Computed values

G0W0+BSE predicts that Ruddlesden-Popper Ba2SnO4 (I4/mmm) (+4.5% uniaxial strain along [100], other dimensions held) has a binding energy of the lowest zero-momentum exciton of 0.507 eV, a lowest bright exciton energy of 4.466 eV and a n_BSE(589 nm) of 2.027.
HSE06+BSE predicts that TlSbF4 (C2, monoclinic) has a binding energy of the lowest zero-momentum exciton of 1.039 eV, a lowest bright exciton energy of 4.154 eV and a n_BSE(589 nm) of 1.970.
HSE06+BSE gives GaTaO4 (Pnc2) a binding energy of the lowest zero-momentum exciton of 0.550 eV and a n_BSE(589 nm) of 2.291.
HSE06+BSE gives SrO4Cl2 (Ccce, orthorhombic) a binding energy of the lowest zero-momentum exciton of 2.542 eV.
HSE06+BSE gives Li5AuO4 (C2/m, monoclinic) a binding energy of the lowest zero-momentum exciton of 2.209 eV.
HSE06+BSE predicts that Rb2KAlF6 (P-3m1) has a binding energy of the lowest zero-momentum exciton of 1.885 eV, a lowest bright exciton energy of 5.788 eV and a n_BSE(589 nm) of 1.372.
G0W0+BSE gives ZnO2 (Pa-3, cubic) a binding energy of the lowest zero-momentum exciton of 1.239 eV and a n_BSE(589 nm) of 1.831.
HSE06+BSE gives SiO2 (Ibam, orthorhombic) ((010) plane strained biaxially by -3.6%) a binding energy of the lowest zero-momentum exciton of 1.049 eV and a n_BSE(589 nm) of 1.616. Measurements on unstrained SiO2 (amorphous) find a refractive index of 1.46 (infrared). Measurements on unstrained SiO2 (α-quartz, P3121) find an exciton binding energy of 0.6 eV (single crystal, approximate, absorption edge minus first exciton peak).
HSE06+BSE gives Na3LuBr6 (R3, rhombohedral) (remark: doubtful) a binding energy of the lowest zero-momentum exciton of 1.096 eV, a lowest bright exciton energy of 4.632 eV and a n_BSE(589 nm) of 1.929.
G0W0+BSE gives K2H2S (C2/c, monoclinic) a binding energy of the lowest zero-momentum exciton of 1.123 eV, a lowest bright exciton energy of 5.142 eV and a n_BSE(589 nm) of 1.869.
HSE06+BSE predicts that Ca3Ga3Si2TaO14 (P321) has a binding energy of the lowest zero-momentum exciton of 1.117 eV, a lowest bright exciton energy of 4.843 eV and a n_BSE(589 nm) of 1.895.
G0W0+BSE gives TiAs2O6F2 (P-3, trigonal) a binding energy of the lowest zero-momentum exciton of 1.519 eV, a lowest bright exciton energy of 4.145 eV and a n_BSE(589 nm) of 1.917.